Calculated properties

Formula, Symmetry, Theory, Hole polaron mass [m_e]
FeGa3, P42/mnm, DFT-r2SCAN, 1.7